Calculated properties

formula & space group & case & method & remark & result \\
\hline
the gas-phase protolysis ZrF4 + HBr → ZrBrF3 + HF & - & - & ωB97X-D3(BJ) & - & r_Zr–Br (new bond in product 1) 2.49 angstrom; BO_Mayer(Zr–Br) of the new bond in product 1 1.02; Hirshfeld stockholder charge on the first product's zirconium atom 0.92 e; H-F bond length in the second product (bond formed by the reaction) 0.93 angstrom; MBO of the newly formed H–F bond in product 2 0.97 \\
α-cristobalite SiO2(101) with 4.9 Q³ silanols/nm² & - & O atom (in Cl3HMoO2; bonded to H, O and Mo; donating an H bond to O) of the adsorbed product of the step O-MoCl4* + H2O2 → O-MoCl3(OOH)* + HCl (earlier: MoCl5 binds at O-H and loses Cl as HCl), areal coverage of 0.61 per square nanometer & r²SCAN+rVV10 & the product may have lower forms & length of the O–H bond 1.01 angstrom; d(O–O) 1.44 angstrom; length of the O–Mo bond 2.18 angstrom; hydrogen-bond distance from the donated H to the O acceptor 1.71 angstrom; height relative to the topmost heavy atom of the surface before adsorption 0.9 angstrom \\
2H-MoSe2 & P6_3/mmc & bismuth dopant on a molybdenum site & G0W0@r²SCAN + r²SCAN+rVV10 relaxation energies & not converged with the cell's size; spin-orbit coupling matters here, and is left out; not checked against measurements & acceptor ionization energy (0/1-) 0.47 eV \\
reaction Ru(dmbd)(CO)3* → Ru(CH3C(CH2)C(CH2)CH2)(CO)3* + H* on Al-terminated RuAl(100) precovered with 22.3 Ru per nm² & - & 1.61 nm² cell, dmbd: 2,3-dimethylbutadiene & harmonic transition-state theory on RPBE//rev-vdW-DF2 & an adsorbed state may be short-lived; it may split as it lands; the search may have missed a lower arrangement of the layer; may be too fast, as any rise to the separated fragments isn't counted & log10 of the forward rate constant in s⁻¹ at 200 °C 10.5; log10 of the forward rate constant in s⁻¹ at 300 °C 11.0; log10 of the forward rate constant in s⁻¹ at 400 °C 11.3 \\